Simulation summary

hexagonal Nb₄SnC₂S (space group P6̄m2, no. 187), (112̄0) face, film thickness 8.1 Å by PBEsol -> WF 3.96 eV